Within r2SCAN+rVV10, the reaction PH2(tBu) → C4H10P* + H* (by P-H scission, with the H going to the surface's N or O, opening one of the surface's Si-N bonds; PH2(tBu) = (tert-butyl)phosphine) on amorphous Si2N2O with 1.7 NH2, 3.4 OH and 3.4 NH per nm² (1.18 nm² cell) (remark: one patch of a glass that a learned potential made; the slab has a lower form) is found to have a q_B(reacting N, TS) from Bader charge analysis of -2.23 e, a q_B(reacting Si, TS) from Bader charge analysis of 3.11 e, a q_B(reacting P, TS) from Bader charge analysis of 0.83 e and a q_B(reacting H, TS) from Bader charge analysis of 0.02 e.

Within transition-state theory on RPBE//r2SCAN+rVV10, the etch step (*O)2(*S)SiF + H(g) → (*O)(*S)SiF• + *OH (H• breaking the Si-O back bond, from the O side; S in place of one of the site's O neighbours) on OH-terminated α-cristobalite SiO2(101) (4.9 single silanols/nm²) (1.63 nm² supercell) (remark: r2SCAN+rVV10 missed its lab check on barriers; a lower path may exist; semilocal DFT tends to lower or remove radicals' barriers) is found to have a log10 r (r in s⁻¹ per free site) from the gas phase at 1 Torr, 25 °C of -20.7, a log10 r (r in s⁻¹ per free site) from the gas phase at 1 Torr, 250 °C of -9.6 and a log10 r (r in s⁻¹ per free site) from the gas phase at 1 Torr, 600 °C of -3.6.

Zn-site Mg with added H close to the a-HfO2/a-InGaZn4O7 interface (2.3 angstroms inside the InGaZn4O7 (amorphous) from interface 1) was studied in r²SCAN (remark: one site in one model; not checked against measurements), where its binding energy (positive if bound) relative to interstitial H 5.8 Å into the amorphous InGaZn4O7, Fermi level at the VBM of amorphous InGaZn4O7 equals 0.64 eV, its hydrogen binding energy with respect to interstitial H 5.8 Å into amorphous InGaZn4O7 (positive = bound), Fermi level in the middle of the amorphous InGaZn4O7 band gap equals 0.64 eV and its E_b(H) referenced to H interstitial 5.8 Å inside a-InGaZn4O7, bound > 0, E_F = E_C of a-InGaZn4O7 equals 0.64 eV.

The reaction CH3* + H* → CH4(g) (recombinative desorption) at the two atoms of one dimer (Ge-CH3 and Ge-H) on otherwise H-covered Ge(001)-2×1 (2.56 nm² cell) was studied in transition-state theory on HSE06-D3(BJ)//r2SCAN+rVV10 (remark: r2SCAN+rVV10 missed its lab check on barriers), where its log10 of k in 1/s for the activated step at a temperature of 300 °C equals -7.3, its log10 of k in 1/s for the activated step at a temperature of 400 °C equals -4.2 and its log10 of k in 1/s for the activated step at a temperature of 500 °C equals -1.9.

Within HSE, a manganese-on-zirconium substitution in tetragonal ZrO2 (remark: this charge state isn't settled) is found to have a minimum Mn–O interatomic distance in charge state -3 of 2.11 Å and a distance of the Mn atom from the lattice site, charge -3 of 0.02 Å.

Within r2SCAN + dilute-defect thermodynamics with r2SCAN vibrations, Si vacancy in ZrSi2 in Cmcm (site of multiplicity 4 and symmetry m2m, lowest such form found) (remark: this method missed its lab check on diffusion in compounds) is found to have a log10 of the equilibrium defect concentration per lattice site at 400 °C in the stoichiometric crystal of -8.0, a log10 c_eq (per lattice site) at 400 °C, Si-rich by 0.2 at.% of -10.8 and a log10 c_eq (per lattice site) at 400 °C, Zr-rich by 0.2 at.% of -2.2.

the H–Ni pair (neutral atoms, isolated) (lowest-energy state found, ratio of the interatomic potential to the unscreened nuclear repulsion) was studied in scalar-relativistic r2SCAN (remark: not checked against measurements), where its ratio of the interatomic potential to the unscreened nuclear Coulomb repulsion at 0.05 Å equals 0.691, its ratio of the interatomic potential to the unscreened nuclear Coulomb repulsion at 0.07 Å equals 0.610, its ratio of the interatomic potential to the unscreened nuclear Coulomb repulsion at 0.1 Å equals 0.514, its ratio of the interatomic potential to the unscreened nuclear Coulomb repulsion at 0.125 Å equals 0.453, its ratio of the interatomic potential to the unscreened nuclear Coulomb repulsion at 0.15 Å equals 0.401 and its ratio of the interatomic potential to the unscreened nuclear Coulomb repulsion at 0.2 Å equals 0.316.

Within transition-state theory on r2SCAN+rVV10, the reaction [C2H3O2]* + Ru(EtCp)(NC4H4) → EtCp* + [C2H3O2]Ru(NC4H4) (Ru(EtCp)(NC4H4) = (ethylcyclopentadienyl)(pyrrolyl)ruthenium) at a full inhibitor layer of acetic acid (bound by AcOH + NH2* → C2H3O2* + NH3; 4.3 per nm²) on NH2/NH-terminated amorphous Si3N4 (4.3 NH2/nm², 4.3 NH/nm²) (supercell area 1.16 nm², p_gas = 10 Pa) (remark: not checked against measurements; from a constrained structure, not a true saddle; its edge-sharing tetrahedra may be unusually reactive; one patch of a glass that a learned potential made; the final products' energy is unknown; the slab has a lower form; with estimated vibrations) is found to have a log10(r_net / s⁻¹) per site at 150 °C, competing reactions neglected of -58.4, a log10(r_net / s⁻¹) per site at 250 °C, competing reactions neglected of -47.6 and a log10(r_net / s⁻¹) per site at 350 °C, competing reactions neglected of -40.2.

Within r2SCAN-D4/SMD//B3LYP-D4 with 12 explicit outer waters, [Y(H2O)8]³⁺(aq) + C2H3O2⁻(aq) ⇌ [Y(C2H3O2)(H2O)6]²⁺(aq) + 2 H2O (ligand, in any protonation state: acetate) (remark: the same calculation in ωB97M-V/SMD missed its lab check; the method's mean absolute error on like measurements is 1.9 log units) is found to have a log10 of the stability constant at 25 °C of 4.9.

Within rev-vdW-DF2, isolated W atom on a suspended pristine 1H-NbS2 monolayer (at the top of the penetration barrier) is found to have a deformation energy of the sheet of 5.96 eV.

Within DFT-LDA, a 5-layer stack of BN in Ab Ba Ab Ba Ab stacking (stacking sequence read from the bottom up, capital letters denote anions) (remark: not checked against measurements) is found to have a separation of the closest atomic planes of layers 1 and 2 (numbered bottom to top) of 3.247 Å, a separation of the closest atomic planes of layers 2 and 3 (numbered bottom to top) of 3.246 Å, a separation of the closest atomic planes of layers 3 and 4 (numbered bottom to top) of 3.246 Å and a separation of the closest atomic planes of layers 4 and 5 (numbered bottom to top) of 3.247 Å.

C2H2 adsorbed on Cu(111) was studied in optB88-vdW//rev-vdW-DF2 (remark: the same calculation in rev-vdW-DF2 missed its lab check on binding energies), where its adsorption free energy in the harmonic approximation at 200 °C and 10 Pa equals -0.12 eV, its adsorption free energy in the harmonic approximation at 300 °C and 10 Pa equals 0.13 eV and its adsorption free energy in the harmonic approximation at 400 °C and 10 Pa equals 0.39 eV.

the Nb–Ta pair (neutral atoms, isolated) (head-on impact, CM-frame energies, lowest electronic state obtained) was studied in scalar-relativistic r2SCAN (remark: not checked against measurements), where its r_min(E = 300 eV) equals 0.932 Å, its r_min(E = 1000 eV) equals 0.702 Å and its r_min(E = 3000 eV) equals 0.519 Å.

A carbon-on-silicon substitution neighboring a silicon vacancy in zinc-blende Si0.5Ge0.5 (ordered compound, not a random alloy, M_tot(q = 0) = 0 μB, M_tot(q = -1) = 1 μB) was studied in HSE (remark: the same atoms are lower as another defect; the spin is unsure; the carrier changes its orbital on the way; such barriers missed their lab check, and real ones can be far lower), where its Marcus-theory energy barrier to electron capture, initial charge 0 equals 0.34 eV.

Within r²SCAN, the asymmetric 41.0° grain boundary (1 -11 7)/(3 -3 1) (Σ57) in CsCl-type RuAl (remark: not checked against measurements) is found to have a GB energy of 1.81 J/m^2.

Gd-doped wurtzite Al0.83Sc0.17N with Gd on 12.5% of cation sites (0 GPa, Al34Sc8Gd6N48 quasirandom supercell, single configuration) was studied in GGA-PBEsol, where its static dielectric tensor component ε_11 = ε_22 at constant strain (3 ∥ c) equals 10.32 and its κ_33 (static, fixed strain) equals 13.76.

Within r2SCAN-D4//ωB97X-D3(BJ), the gas-phase dissociative electron attachment e⁻ + Ta(NMe2)4 → Ta(NMe2)3⁻ + NMe2 (remark: not checked against measurements) is found to have a thermochemical onset at 0 K of 3.48 eV.

the reaction Mo(Cp)* → Mo* + (Cp)* on Mo(321) was studied in RPBE//rev-vdW-DF2, where its activation barrier relative to the adsorbed reactant equals 0.13 eV.

Within r2SCAN+rVV10, pseudomorphic Ir on Au(110) (remark: this method missed its lab check on wetting; includes a change of the substrate itself; a form with a torn or sheared substrate is lower) is found to have an energy change per atom on transferring metal from its unstrained bulk to monolayer 1 (negative when it wets) of 2.09 eV, a change in surface energy on adding the first monolayer, relative to the bulk metal of 2.81 J/m^2, a monolayer binding energy per adatom, relative to atoms in vacuum, for the first ML (> 0 if bound) of 5.49 eV and an energy of the substrate-capped first monolayer relative to the uncapped overlayer, per film atom of -0.51 eV.

the gas-phase dissociation PHEt⁻ → PH + C2H5⁻ was studied in ωB97M-V//ωB97X-D3(BJ) (remark: not checked against measurements), where its E_diss at 0 K equals 4.03 eV.

Co at the (21-31) twin boundary in hcp Ru (substitutional at the most open Ru site, one solute per 0.93 nm²) was studied in r²SCAN (remark: this method missed its lab check), where its solute segregation energy, referenced to a substitutional site in bulk Ru (negative values favour segregation) equals -0.19 eV.

gaseous GeCl3(NC4H8) (name: trichloro(pyrrolidino)germane) was studied in binary-encounter-Bethe (BEB) theory on Hartree-Fock orbitals with an ωB97M-V threshold (remark: not checked against measurements), where its total electron-impact ionization cross section Q_ion(70 eV) equals 22.9 Å², its total electron-impact ionization cross section Q_ion(100 eV) equals 22.3 Å², its total electron-impact ionization cross section Q_ion(200 eV) equals 17.6 Å², its total electron-impact ionization cross section Q_ion(500 eV) equals 10.2 Å² and its total electron-impact ionization cross section Q_ion(1000 eV) equals 6.17 Å².

Ta in place of one Al atom 2.1 Å below the Al/Ni-terminated NiAl(110) surface was studied in BEEF-vdW on rescaled rev-vdW-DF2 geometries (remark: the same calculation in rev-vdW-DF2 missed its lab check on pure metals), where its formation energy of substitutional Ta on the Al site (referenced to the elemental solids) equals 1.08 eV and its energy change on moving the impurity to this site from an equivalent site 4.2 Å below the surface equals -0.32 eV.

Within a mean-field microkinetic model on rev-vdW-DF2 (worse than guessing on published processes), PtSi growth on Si-terminated PtSi(011) (unit cell with b < a < c) by thermal ALD with Pt(CH2CHCH2)2 dosed first and SiH3CH3 second (doses: 10 Pa for 2 s then 100 Pa for 10 s, with 5 s purges) (remark: this model missed its lab check; growth from the precursor alone may be false; the model has no sink for the precursor's carbon, so any that stays limits growth; saturation is unsure, as dense layers rebuild the surface; no growth of PtSi, with solid C favoured; that may be false, as this functional puts deposition too far uphill; not yet steady) is found to have a net growth per cycle (GPC) of Pt at 200 °C of 0.0051 atoms/nm², a net growth per cycle (GPC) of Si at 200 °C of 0.00 atoms/nm², a net growth per cycle (GPC) of Pt at 300 °C of 0.012 atoms/nm² and a net growth per cycle (GPC) of Si at 300 °C of 0.012 atoms/nm².

Within r2SCAN-D4//ωB97X-D3(BJ), CF3SF5 → SF5 + CF3 (gas phase) (parent molecule: trifluoromethylsulfur pentafluoride) (remark: not checked against measurements) is found to have a BDE at 0 K of 2.46 eV.

A niobium-on-hafnium substitution neighboring an oxygen vacancy in monoclinic HfO2 in P2_1/c, monoclinic (at the O site with 4 Hf neighbors (average distance 2.20 Å), spin moment 1 μB in the 0 charge state and 2 μB in the -1 charge state) was studied in HSE, where its (0/-1) charge transition level above the VBM equals 4.62 eV and its (0/-1) charge transition level below the CBM equals 1.10 eV.

Within HSE, the hydrogen interstitial neighboring an oxygen self-interstitial in InGaZnO4 in P2/m, monoclinic (Ga and Zn ordered in rows, charge 0, spin 1/2, about C1 symmetry, nucleus: O with 1 H at 0.97 Å, 1 Ga at 1.86 Å and 2 Zn at 1.97 to 2.20 Å, part of the defect, 2.23 Å from the atom with the most spin) (remark: this charge is never the stable one) is found to have an isotropic ¹⁷O hyperfine constant A_iso of -39.5 MHz, an anisotropic part b of the ¹⁷O hyperfine interaction (A∥ = a_iso + 2b) of -23.6 MHz, a ¹⁷O quadrupole coupling constant of -5.25 MHz, an asymmetry parameter η of 0.25, a ∫(ρ↑ − ρ↓) dV over the atom's Voronoi cell of 0.121 electrons and an atomic s spin population ρ_s (PAW sphere) of 0.006 electrons.

A selenium-on-oxygen substitution in β-Ga2O3 (most favourable atomic arrangement for each defect charge) was studied in DD-r2SCAN (remark: not checked against measurements), where its relaxation volume for q = +2, E_F at the VBM equals 13.3 Å^3, its ΔV_rel (q = +2, E_F = E_C) equals 27.7 Å^3, its change in formation energy per unit tensile biaxial strain in the (001) plane for charge state +2 with the Fermi level at the valence band maximum equals -126 meV/% and its strain derivative of the defect formation energy under uniaxial tension along [100], charge state +2, Fermi level at the VBM equals 21 meV/%.

Within HSE06-D3(BJ)//r2SCAN+rVV10, the reaction Al* + F* + Zn(C2H5)2(g) → Al(C2H5)* + ZnF(C2H5)(g) at a top Al atom (originally bonded to 4 F and 2 O) on amorphous AlOF (in a rebuilt form of the surface, 1.39 nm² cell) (remark: not checked against measurements; one site of one small amorphous model) is found to have a reaction energy of the ligand's uptake of 0.79 eV.

Within HSE06 + Boltzmann transport with a constant mean free path, SrAg2Ge2 in I4/mmm, tetragonal (r2SCAN lattice parameters and atomic positions) (remark: the same calculation in r2SCAN missed its lab check) is found to have an apparent carrier concentration from the magnitude of the mean Hall coefficient at 295 K of 21.9 ×10²² cm⁻³ and a μ_H/λ at 295 K (mean free path λ in nm) of 0.177 cm2/V·s.

Within r2SCAN with semicore states, an O atom (bonded to 4 In at 2.15 to 2.33 Å) in amorphous In2O3 (defect-free, quenched sample 4) (remark: such values missed their lab check; a learned potential made the glass) is found to have an oxygen-17 quadrupolar coupling C_Q of 3.39 MHz.

Within HSE, a germanium-on-aluminum substitution in AlAs (most favourable atomic arrangement for each defect charge) (remark: not checked against measurements) is found to have a V_rel (q = 0) of 5.1 Å^3, a slope of the defect formation energy versus biaxial strain in the (001) plane (tensile positive) for charge state 0 of -25 meV/% and a ∂E_form/∂ε for [110] uniaxial loading with free lateral relaxation, tensile strain positive, charge 0 of -12 meV/%.